Simulation summary

At the scalar-relativistic ωB97M-V level, an isolated neutral Co–Bi atom pair (zero of energy at infinitely separated atoms, lowest electronic state obtained) (remark: not checked against measurements) shows an interatomic potential energy U(r) at r = 0.35 Å of 7954.0 eV, an interatomic potential energy U(r) at r = 0.4 Å of 5450.8 eV, an interatomic potential energy U(r) at r = 0.45 Å of 3862.7 eV, an interatomic potential energy U(r) at r = 0.5 Å of 2790.5 eV, an interatomic potential energy U(r) at r = 0.6 Å of 1486.8 eV and an interatomic potential energy U(r) at r = 0.7 Å of 832.5 eV.